First-principles data

formula & symmetry & case & theory & remark & result \\
\hline
As$_2$Se$_3$ in non-crystalline form & - & reaction Se-Se + H2 → Se-H + H-Se of one molecule with one Se-Se bond, mean over 3 typical bonds & rev-vdW-DF2 on r2SCAN+rVV10 geometries & barely checked against measurements; a learned potential made the glass; probably about 0.2 eV too low, to judge by coupled cluster on molecules; many such bonds gave no path & transition-state energy (relative to the free gas and the empty glass) 1.39 eV; activation barrier (from the molecule's lowest state beside the bond) 0.99 eV \\
cubic Y2O3 & Ia-3 & Si on Y's site, on the Y site with 6 O neighbours at a mean 2.28 Å, net spin 1 μB at charge 0 and 0 μB at charge -1, in a metastable form at charge -1 & DD-r2SCAN & one charge is never the lowest (negative U); a lower electronic state was found; such values missed their lab check & vertical photoionization energy (electron release from charge -1) 1.35 eV \\
amorphous GaZnO_x (Ga/Zn = 1/1) & - & Ga atom (bonded to 6 O; 3.93 Å from the defect) at an O vacancy with one H 2.5 Å away (charge -1; as H on metal; the missing O was bonded to 1 Ga and 2 Zn; the metals nearest to the vacant site are Ga at 1.6 Å, Zn at 1.7 Å, Zn at 2.2 Å, Ga at 2.9 Å and Ga at 3.3 Å) & r²SCAN & such values missed their lab check; a learned potential made the glass; metals trap two of the electrons & quadrupole coupling C_Q of ⁷¹Ga 14.3 MHz; field-gradient asymmetry η 0.76 \\
monoclinic hafnia & - & oxygen divacancy ($\mathrm{V_{O}}$–$\mathrm{V_{O}}$), on the O site with 3 Hf neighbours at a mean 2.08 Å and the O site with 3 Hf neighbours at a mean 2.08 Å, net spin 1 μB at charge +3 and 0 μB at charge +2 & r²SCAN & the pair isn't bound at some charges; the host also self-traps holes; such barriers missed their lab check, and real ones can be far lower & classical capture barrier from the configuration-coordinate curves (hole capture at charge +2) 1.25 eV; Marcus capture barrier (hole capture at charge +2) 0.74 eV \\